Computed values

orthorhombic IrCoPd2As2 (space group Pmn21); PBE; density of states N(E) averaged over approximately EF ± 0.4 eV: 0.429 states/eV per atom; shear modulus (VRH average): 45.48 GPa; polycrystalline Young's modulus (Hill): 125.3 GPa
dhcp La; PBE; density of states N(E) averaged over approximately EF ± 0.2 eV: 1.625 states/eV per atom